Task: estimate the r2SCAN+rVV10 with HSE06 band edges result for BeO(10−10) covered by Pb(001).
Answer: Ec − EF at the interface 4.95 eV

Task: estimate the r2SCAN+rVV10 with HSE06 band edges result for a ZnGa2Se4(100) (I-4)/Ge(100) (Fd-3m) junction.
Answer: valence band discontinuity ΔEv (positive if higher in ZnGa2Se4) -1.19 eV and conduction band discontinuity ΔEc (positive if higher in ZnGa2Se4) 0.564 eV

Task: estimate the r2SCAN+rVV10 result for the Nb3Au(111) (Pm-3n)/Cu(111) (Fm-3m) interface, fit 2.
Answer: W_sep 3.44 J/m^2, minimum interfacial distance 2.46 Å and contact potential difference Φ(Nb3Au) − Φ(Cu) -0.927 eV

Task: estimate the r2SCAN+rVV10 with HSE06 band edges result for Fm-3m Au(100) on P4/nmm Bi2OS2(001) (remark: this method failed a lab check: a barrier's change between two metals on one substrate).
Answer: EF − Ev at the interface 1.29 eV

Task: estimate the r2SCAN+rVV10 result for the CuAl2(101) (I4/mcm)/TbMg(100) (Pm-3m) interface.
Answer: W_sep 2.69 J/m^2, minimum interfacial distance 2.76 Å and contact potential difference Φ(CuAl2) − Φ(TbMg) 1.78 eV

Q: What does r2SCAN give for the amorphous ZrO2–Be3Hf interface (remark: a learned potential made the glass)?
A: The work function of the separated electrode is 3.83 eV and the work of separation W_sep without relaxation is 3.94 J/m^2.

Task: estimate the r2SCAN+rVV10 result for Mo(110) on NaCl(001) (rock salt structure) (remark: this method failed a lab check: a work of adhesion's change between two substrates).
Answer: W_sep 0.450 J/m^2, work of adhesion (limited to the metal's work of cohesion) 0.453 J/m^2 and equilibrium contact angle 150 °

Task: estimate the r2SCAN+rVV10 result for the LaP(100) (Fm-3m)/InAs(100) (F-43m) interface.
Answer: minimum interfacial distance 2.28 Å and interface dipole barrier -2.13 eV

Task: estimate the r2SCAN result for Y3SbO7 in Cmcm.
Answer: V/N 13 A^3/atom

Q: What does r2SCAN+rVV10 with HSE06 band edges give for a TiH2(101) (I4/mmm)/Bi2OS2(001) (P4/nmm) Schottky contact (remark: this method failed a lab check: a barrier's change between two metals on one substrate)?
A: The EF − Ev at the interface is 1.14 eV.

Task: estimate the r2SCAN+rVV10 with HSE06 band edges result for a CaS(100) (Fm-3m)/SrHfO3(010) (Pnma) junction.
Answer: valence band discontinuity ΔEv (positive if higher in CaS) 1.87 eV and conduction band discontinuity ΔEc (positive if higher in CaS) -0.480 eV

Task: estimate the r2SCAN+rVV10 with HSE06 band edges result for baddeleyite-type HfO2(−111) covered by Cu(111).
Answer: Ec − EF at the interface 2.09 eV